r2SCAN+rVV10 on r2SCAN geometries run on Ca_i in a-SiCN:H ([H] = 39 at.%), charge state 0, averaged over cells (remark: not checked against measurements; the glass is a bond-switching model; a lower path may be missing) finished: activation barrier for moving 10 Å from the ground-state site = 2.57 eV
r2SCAN+rVV10 on r2SCAN geometries run on extra Ru atom in phosphosilicate glass with one P to eight Si, charge state 0, averaged over cells (remark: not checked against measurements; the glass is a bond-switching model) finished: activation barrier for moving 10 Å from the ground-state site = 1.97 eV